crystal & symmetry & case & functional & result \\
\hline
RhFeTaTi & F-43m & - & MACE-MPA-0 (machine-learned potential) & volume 15 Å³/atom \\
LaFCl2 & R3m & +1.5% [1-100] uniaxial strain, lateral dimensions fixed & rev-vdW-DF2 & hole mass (harmonic mean over directions) 1.139 m_e; energy relative to the unstrained cell 1.723 meV/atom; uniaxial stress, positive in tension 1.526 GPa \\